DFT results

According to r²SCAN, Pd2Si in I4/mmm, no. 139 has an E_form of -0.6 eV per atom. As measured, Pd2Si (P-62m) has a formation enthalpy of -240 kJ/mol (298 K). At the r²SCAN level, CdSnTe2 in R-3m shows an E_form of -0.3 eV per atom. At the r²SCAN level, Y3BiO6 in R-3, no. 148 shows an E_form of -3.2 eV per atom. According to r2SCAN+rVV10, SrZn3O4 in Cmc2_1, no. 36 has an E_form of -2.0 eV per atom.